First-principles data

HSE06+D3(BJ) predicts that 1T-NbSe2 (space group P-3m1) (at 2 GPa) (remark: without LO-TO splitting) has a highest-frequency Γ mode without LO–TO splitting of 341 cm^-1.